r2SCAN+rVV10 run on BaO(100) covered by LaCuO2(01-12) finished: work of separation = 0.853 J/m², shortest distance across = 2.55 Å, interface dipole = 1.59 eV
r2SCAN+rVV10 run on P31c Si3N4(10-10) on I41/a HfGeO4(103) finished: work of separation = 2.79 J/m², shortest distance across = 1.59 Å, interface dipole = 0.581 eV
r2SCAN+rVV10 run on LaInO3(001) covered by Ba4Ta2O9(10-10) finished: work of separation = 0.769 J/m², shortest distance across = 2.33 Å, interface dipole = -1.01 eV
r2SCAN+rVV10 run on hexagonal NbN(10-10) covered by B13C2(0001), lattice match 2 finished: work of separation = 3.09 J/m², shortest distance across = 1.43 Å, contact potential = -0.319 eV
r2SCAN+rVV10 run on Au(001) bonded to TaN-terminated ε-Fe2N-structured Ta2N(−12−11) finished: work of separation = 3.53 J/m², work of adhesion (at most twice the metal's surface energy) = 2.79 J/m², contact angle = 0 degrees, spacing = 2.06 Å
DFT (r2SCAN) run on Sc4Tl2O (space group I4/mmm, no. 139) finished: shear modulus = 52 GPa, Young's modulus = 130 GPa
r2SCAN+rVV10 run on SiGe(110) covered by Sb2S3(101), lattice match 2 finished: work of separation = 1.09 J/m², shortest distance across = 2.14 Å, interface dipole = 0.286 eV
r2SCAN+rVV10 run on Yb3Si5(10-10) covered by Al(100) finished: work of separation = 1.71 J/m², shortest distance across = 2.48 Å
r2SCAN+rVV10 run on P63/mmc Nb4AlC3(0001) on I-42d AgGaSe2(110) finished: shortest distance across = 2.57 Å, interface dipole = -0.0181 eV
r2SCAN+rVV10 run on Ni2Si(001) covered by Na(110) finished: work of separation = 1.63 J/m², shortest distance across = 2.72 Å, contact potential = -1.79 eV
r2SCAN+rVV10 with HSE06 band edges run on Mo3Te4(11-20)/AlInP2(100) [zincblende (110)] Schottky contact (remark: this method failed a lab check: a barrier's change between two metals on one substrate) finished: electron barrier = 1.11 eV, hole barrier = 1.07 eV
r2SCAN+rVV10 run on Pm-3n V3Sn(110) on Fm-3m Cu(110), fit 2 finished: work of separation = 4.25 J/m², shortest distance across = 2.30 Å, contact potential = -0.622 eV
r2SCAN+rVV10 run on ferroelectric orthorhombic ZrO2(100) covered by ZrGeO4(001) finished: work of separation = 3.26 J/m², shortest distance across = 2.12 Å, interface dipole = -0.105 eV
r2SCAN+rVV10 run on YCuO2(11-20) covered by WS2(0001) finished: work of separation = 0.462 J/m², shortest distance across = 2.93 Å, interface dipole = 0.352 eV
DFT (r2SCAN) run on CuGePSe (space group R3m) finished: shear modulus = 35 GPa, Young's modulus = 91 GPa
r2SCAN+rVV10 run on PtGe2(110) covered by Na(110) finished: work of separation = 1.12 J/m², shortest distance across = 2.85 Å, contact potential = -1.49 eV